First-principles data

| Formula | Space group | Case | Theory | out-of-plane strain ε$_{⊥}$ for the (0001) orientation [%] |
|---|---|---|---|---|
| hexagonal tungsten mononitride | P-6m2, No. 187 | +2% isotropic strain within the (0001) plane | LDA | -1.461 |
| Cu$_{5}$Ge$_{2}$ | R-3m, No. 166 | -3.6% isotropic strain within the (0001) plane | PBE | 3.365 |